Calculated properties

In3Al4P4As3 in R3m / HSE06 / calculated band gap 1.56 eV
MgNiPt2 in No. 65, [010], [100] shear strain component = +2.25% / HSE06 / calculated band gap 0.00 eV
CMo4NSi2 in No. 164, at the lattice parameters of Ti4Si2CN / optB86b-vdW / calculated band gap 0.00 eV
AlB2-type chromium diboride, (11-20) biaxial strain, ε_∥ = +2.25%, ε_⊥ = 0 / LDA / calculated band gap 0.00 eV [experiment: unstrained CrB2 (P6/mmm): band gap = 0 eV (a metal, no gap)]
AgNaTe in No. 129 / TPSSh / calculated band gap 1.08 eV
CoPSe (cobalt phosphoselenide) in No. 198 / HSEsol+SOC / calculated band gap 1.66 eV
B3Ba4N6Na in No. 229 / DD-RSH-CAM / calculated band gap 3.95 eV
ordered Cd0.75Zn0.25Te0.75S0.25 in No. 25, uniaxially strained by -1% along [001] / DD-RSH-CAM+SOC / calculated band gap 1.42 eV
Cr5Ti in No. 12, -0.8% isotropic strain within the (010) plane / r2SCAN+rVV10 / calculated band gap 0.00 eV
Pt2S3SeTaTe2 in No. 8 / HISS / calculated band gap 0.00 eV
Ba2Er2O5 in No. 12, +0.75% isotropic strain within the (010) plane / r2SCANh / calculated band gap 4.22 eV
ordered TiPtNiIn0.5Al0.5 in No. 115 / vdW-DF3-opt2 / calculated band gap 0.00 eV
Cd3SnTe4 in No. 121 / HSE06 / calculated band gap 1.25 eV
CaMg2NSb in P4/mmm / r2SCAN / calculated band gap 0.46 eV
ordered ScAl0.5In0.5 in No. 225 / HISS / calculated band gap 0.00 eV
H2InN in No. 160 / HSE06+D3(BJ) / calculated band gap 3.26 eV